According to r2SCAN, Al2BP2As (I-4m2, #119) has an electron effective mass of 0.34 m_0.

According to LDA, MgCu2SiSeTe3 (Cm, #8) (remark: doubtful) has an electron effective mass of 0.11 m_0.

According to r2SCAN, NbS2F2 (P-1) has an electron effective mass of 2.19 m_0.

According to r2SCAN, ZrSeS4 (P2/m, #10) has an electron effective mass of 0.23 m_0.

At the TM level, K4HClBr2 (P2/m) shows an electron effective mass of 0.82 m_0.

At the PBEsol+D3(BJ) level, zinc silicon nitride (R-3m, #166) (+2.4% axial strain along [0001] at fixed cross-section) shows an electron effective mass of 0.45 m_0.

At the PBEsol level, CsB3S5 (P1, #1) shows an electron effective mass of 1.06 m_0.

According to PBEsol, Rb2PbCd2S4 (C2/m, #12) has an electron effective mass of 0.52 m_0.

At the rVV10 level, La4TeSe3S2 (Pm) (remark: doubtful) shows an electron effective mass of 0.75 m_0.

At the HSE06+D3(BJ) level, Zr3Sn2S5Se5 (P3m1, #156) shows an electron effective mass of 0.45 m_0.

According to rev-vdW-DF2, Pb2Cd3STe4 (R3m, #160) has an electron effective mass of 0.18 m_0.

At the MGGAC level, Al2AsSbO8 (Cmmm, #65) shows an electron effective mass of 0.34 m_0.